Li2Co3O6 (space group Cc)
functional: HSE06
magnitude of the largest Co magnetic moment within atomic spheres: 1.02 Bohr magnetons

kalicinite (KHCO3)
functional: r²SCAN+rVV10
hole effective mass at 7 degrees from the crystallographic c direction: 2.4 m_e
m_h* along b: 6.1 m_e

Ti2Rh5Sn (space group Pbam)
functional: r2SCAN
mean atomic volume: 15 A^3/atom

Sc6NiSb2 (space group P-62m)
functional: r2SCAN
mean atomic volume: 22 A^3/atom

C11H9ClCuN9 (space group P2_1/m)
functional: r²SCAN+rVV10
magnitude of e²qQ/h at the Cl site: 18.8 MHz
max. NQR freq. (Cl): 10.4 MHz

GaGeI3 (space group Cmcm)
functional: r²SCAN+rVV10
E_form: -0.3 eV atom⁻¹

Ba3MnTi2O8 (space group P-3m1)
functional: r²SCAN+U
in-plane electron effective mass m*_ab: 1.8 m_e
electron effective mass m_e* along the c direction: 1.5 m_e

RbAsO2 (space group Pbcm)
functional: r2SCAN
electron density-of-states effective mass: 8.4 m_e
effective density of states at the conduction band edge at 300 K: 6.1e+20 per cm³
splitting between the lowest and second-lowest conduction bands: 0.00 eV
hole mass: 5.1 m_e
density-of-states mass m_d* for holes: 8.9 m_e
effective density of states for holes at T = 300 K: 6.6e+20 per cm³

Sr2GaRhO5 (space group Cmc21)
functional: r2SCAN
elastic shear modulus: 58.7 GPa
E-modulus: 149 GPa
Poisson ratio: 0.27
theoretical density: 6.17 g/cc
bulk modulus (K): 97.9 GPa
universal anisotropy index (5G_V/G_R + K_V/K_R − 6): 0.84

Sr2Pd3ZnGe4 (space group P-4m2)
functional: r2SCAN
K_0: 87 GPa

Cm(CN2)Cl (space group P21/m)
functional: r2SCAN
total moment μ_tot: 0.00 μB per formula unit

BaPt2Si (space group Pnma)
functional: r2SCAN
NN Pt–Si separation: 2.35 angstrom
NN Ba–Pt separation: 3.27 angstrom

BaNiZn (space group Pnma)
functional: r2SCAN
magnitude of e²qQ/h at the Ni site: 17.6 MHz
max. NQR freq. (Ni): 8.94 MHz
electric field gradient V_zz at Zn: 7.66 ×10²¹ V/m²
EFG asymmetry (Zn): 0.01
magnitude of e²qQ/h at the Zn site: 22.6 MHz
max. NQR freq. (Zn): 6.78 MHz

Ti2IrPd5 (space group Pbam)
functional: r2SCAN
ε_2 at 3 eV excluding the intraband (Drude) term: 27
ε_2 at 5 eV excluding the intraband (Drude) term: 6.5

RbTlGeSe2S (space group C2/m)
functional: r²SCAN+rVV10
ΔE(VB1–VB2): 0.05 eV

K2SrNpCl8 (space group P2/m)
functional: r²SCAN+rVV10 shifted to the HSE06 gap
computed onset–gap separation (E_onset − E_gap): 0.29 eV
direct absorption edge (α = 10 μm⁻¹): 4.69 eV
coefficient of direct absorption for 589 nm light: 0.00 per μm
ideal solar cell efficiency for a 0.5 μm thick absorber with direct absorption only: 8.5 %

Ta5Cu (space group C2/m)
functional: r2SCAN
remark: metallic, and in good metals electrons carry most of the heat
Pugh ratio (K/G): 3.12
longitudinal sound velocity: 4.25 km s⁻¹
transverse acoustic velocity: 2.01 km s⁻¹
mean acoustic wave velocity: 2.26 km s⁻¹
Debye temperature θ_D: 261 K
κ_min: 0.69 W m-1 K-1

NbHTeSe (space group R3m)
functional: r²SCAN+rVV10
occupation n_4d per Nb atom: 4.2
occupation n_1s per H atom: 1.0
band center ε_1s − E_VBM of occupied H states: -5.74 eV
occupation n_5s per Te atom: 1.8
band center ε_5s − E_VBM of occupied Te states: -10.81 eV
occupation n_5p per Te atom: 4.1

C18H18FNO (space group P-1)
functional: r²SCAN+rVV10
mean atomic volume: 9 A^3/atom

Li2NiSiO4 (space group Pc)
functional: r²SCAN+U
mean atomic volume: 10 A^3/atom

Sm3DyN4 (space group Pm-3m)
functional: r2SCAN
NN Dy–N separation: 2.51 angstrom
NN Sm–N separation: 2.51 angstrom

K2Pt(NO2)4Br2 (space group P21/c)
functional: HSE06
computed E_g: 3.1 eV

MgMn2(PO4)2 (space group P-1)
functional: r²SCAN+U
electron density-of-states effective mass: 0.51 m_e
effective density of states at the conduction band edge at 300 K: 9.1e+18 per cm³
energy distance to the next-lowest conduction band with the same spin orientation: 0.98 eV
hole mass: 16 m_e
density-of-states mass m_d* for holes: 14 m_e
effective density of states for holes at T = 300 K: 1.3e+21 per cm³

La3AlC3 (space group Pmma)
functional: r²SCAN+rVV10
elastic constant C11: 89.0 GPa
elastic constant C12: 47.4 GPa
elastic constant C13: 45.9 GPa
elastic constant C22: 108 GPa
elastic constant C23: 43.2 GPa
elastic constant C33: 126 GPa